DFT (PBEsol) predicts that Be1 Se2 Zn1 [I4̄2d] (+1.5% shear, axes [110] and [001]) has a lowest q = 0 optical phonon frequency ν_opt (minus sign if imaginary) of 84.83 cm⁻¹, a mean high-frequency relative permittivity of 6.728 and a long-wavelength index of refraction (isotropic average) of 2.594.

r2SCAN meta-GGA predicts that Nb1 Ta2 V3 [R3̄m] has a density of states within about 0.2 eV of the Fermi energy of 1.096 states/eV per atom, a directionally averaged bare plasma frequency of 3.238 eV, an ab-plane unscreened plasma frequency of 2.981 eV, a c-axis Drude plasma frequency of 3.700 eV, a directionally averaged resistivity–mean free path product of 12.33 10⁻¹⁶ Ω m² and an in-plane ρλ product of 13.76 10⁻¹⁶ Ω m².

mTASK predicts that F1 O4 Sb2 Tl1 [C2/m] has a harmonic average of the effective mass of holes over crystal directions of 1.105 mₑ.

DFT (PBEsol) gives Hf3 S8 Sr2 [C2/m] (6 GPa) an εs of 18.9.

SevenNet-0 (machine-learned potential) predicts that YCu4Zn2 [I4/mmm] has a C44 of 21.37 GPa, a Poisson's ratio (Voigt–Reuss–Hill average) of 0.380, a polycrystalline longitudinal elastic wave velocity vl of 4.327 km/s, a vt (polycrystal) of 1.904 km/s and a θD from elastic constants of 259.2 K.

HSE06 hybrid DFT predicts that Mg4 Rb1 Sb3 [P4/mmm] (8 GPa) has a unit-cell parameter a of 4.452 Å, a unit-cell parameter c of 10.28 Å, a ρ of 4.467 g cm⁻³, an average distance from each atom to its closest neighbor of 2.853 Å, a shortest Sb–neighbor distance in the first coordination shell of 2.726 Å and a d_max from Sb to its first coordination shell of 2.836 Å.

DFT-LDA predicts that Al1 Co3 Ge2 [P6/mmm] has a formation energy of -0.40 eV atom⁻¹.

PET-OMAD-S (machine-learned potential) gives Cd1 Ga4 P4 Se1 [R3m] a formation energy of -0.40 eV atom⁻¹.